Computed values

At the the RPA on a reaction (on r2SCAN's orbitals) level, BeHg3S4 (space group I-42m) shows an energy to give off solid S by the RPA of 0.35 eV per S atom.